monoclinic Al2Cu [No. 11] / r²SCAN+D4 / density of electronic states g(E) within roughly 0.2 eV on either side of the Fermi level: 0.276 states/eV per atom
monoclinic Cu2SiTe3 [No. 9], (0 1 0) face, 12.5 Å thin film / HISS / theoretical band gap: 0.6 eV
tetragonal Co2PtPd [No. 129], (1 0 0) face, 4.0 Å thin film / PBEsol+DMFT / maximum PM-phase persistent d-shell moment: 1.884 Bohr magnetons / max. d-shell μ_inst: 2.083 Bohr magnetons
cubic CaLaZnIn [No. 216] / r²SCAN+SOC / density of electronic states g(E) within roughly 0.4 eV on either side of the Fermi level: 0.533 states/eV per atom